Computed values

DFT (PBEsol) run on trigonal AlBP2 (space group P3m1), +1% (0001) biaxial strain finished: calculated smallest direct gap = 0.727 eV
DFT (PBE) run on hexagonal TaMoTe4 (space group P-6m2) finished: density of states within about 0.2 eV of the Fermi level = 0.543 states/eV per atom
r2SCAN meta-GGA run on Mo2S3Se, ultrathin sheet finished: mean distance to the nearest neighbour = 2.432 Å, height between the outermost atoms = 3.432 Å, lattice constant a = 3.204 Å, lattice constant b = 5.807 Å, mean distance from the Mo site to its 6 nearest neighbours = 2.474 Å
EAM (force field) run on orthorhombic Co2PtPd3Ni6 (space group Pmm2) finished: volume = 12.3 Å³/atom
DFT (PBE) run on hexagonal Co7Si4 (space group P-6m2), ferromagnetically ordered finished: lattice constant a = 3.846 Å, lattice constant c = 9.730 Å, density = 6.993 g/cm³, mean distance to the nearest neighbour = 2.290 Å
DFT (PBEsol) run on monoclinic TaNb3P4 (space group C2), under uniaxial strain of +2.25% in the [100] direction finished: energy relative to the unstrained cell = 9.413 meV/atom, uniaxial stress, positive in tension = 8.693 GPa
DFT (PBEsol) run on orthorhombic Sn4S3Se (space group Cmmm), +2.25% (001) biaxial strain finished: longest distance from S to its first shell of neighbours = 2.963 Å, strain normal to the (001) plane = -1.688 %
r2SCAN meta-GGA run on tetragonal SrCaHf2O6 (space group P4/mmm) finished: electron effective mass = 0.50 m_e